Computed values

Compound  Symmetry  System  Method  DMFT fractional weight of one magnetic ion species in the states at the poorer gap edge [%]
Ti2O3  Pbcn  double counting: following, bands: r2scan, kelvin: 600  r2SCAN+DMFT at 600 K  0.00